Calculations on triclinic Na2Si4O9 [P-1] with DFT-HSE06 yield a theoretical band gap of 6.38 eV. With DFT-HSE06, we obtain for rhombohedral YAgO2 [R-3m] a theoretical band gap of 3.82 eV.